Simulation summary

Calculations on the reactant complex of the gas-phase oxidative addition Ru(chd)(CO)2 + HBr → RuH(chd)Br(CO)2 (singlet; chd: 1,3-cyclohexadiene) with PBE0-D3(BJ)//ωB97X-D3(BJ) (remark: not checked against measurements) yield a relative enthalpy at 298 K (vs. separated reactants) of -49.0 kJ mol⁻¹.
With ωB97M-V//ωB97X-D3(BJ), we obtain for the product complex of the gas-phase abstraction RhF6 + GeH3 → RhF5 + GeH3F (triplet) (remark: not checked against measurements) a relative enthalpy at 298 K (vs. separated reactants) of -501.5 kJ mol⁻¹.